crystal	system	theory	remark	reaction energy per molecule relative to the uncoated surface and gas-phase molecules (negative = favorable) [eV]	monolayer formation energy per unit area from the uncoated surface and the gas (negative if favourable) [eV/nm²]
bare RuO2(110)	ordered monolayer of the alcohol C8H18O (R-OH → RO* + H*, R = octyl, H* on a surface anion), 2.55 molecules per nm², 1 per cell	rev-vdW-DF2	not checked against measurements; r2SCAN+rVV10's magnetism here may be an artefact; without spin, though the layer may be magnetic	-2.44	-6.2